Computed values

1. InAlB$_2$Sb$_4$ (No. 115), +2% biaxial strain in the (110) plane, other dimensions held: GGA-PBE mean nearest-neighbour distance 2.501 Å, minimum first-shell distance around In 2.831 Å, longest In–neighbour distance in the first coordination sphere 2.833 Å
2. triclinic CaGe$_2$O$_5$, +3% uniaxial strain along [010], other dimensions held: GGA-PBE mean nearest-neighbour distance 1.873 Å, minimum first-shell distance around O 1.786 Å, longest O–neighbour distance in the first coordination sphere 2.007 Å